First-principles data

[r2SCAN+rVV10] a-Si3N4 surface bearing 4.3 NH2 groups and 4.3 NH groups per nm², reaction N-H* + HfCl4 → N-HfCl3* + HCl at a full inhibitor layer of hexafluoroacetylacetone (enol) (bound by Hhfac + NH2* → C5HO2F6* + NH3; 1.7 per nm²), less one molecule per cell,, 1.16 nm² cell (remark: an unconfirmed saddle; one patch of a glass that a learned potential made; the slab has a lower form): partial charge of the reacting H atom at the transition state from Bader analysis = 0.33 e, partial charge of the reacting Hf atom at the transition state from Bader analysis = 2.49 e, partial charge of the reacting Cl atom at the transition state from Bader analysis = -0.32 e
[r2SCAN+rVV10] a-SiO2 with an OH site density of 4.1 sites/nm², reaction O-H* + RuO4 → O-RuO3(OH)* at a full inhibitor layer of butyltrihydroxysilane (bound by Si(nBu)(OH)3 + H* → SiC4H11O2* + H2O; 2.8 per nm²), less one molecule per cell,, 1.45 nm² cell (remark: one patch of a glass that a learned potential made; the slab has a lower form): partial charge of the reacting H atom at the transition state from Bader analysis = 0.65 e, partial charge of the reacting Ru atom at the transition state from Bader analysis = 2.46 e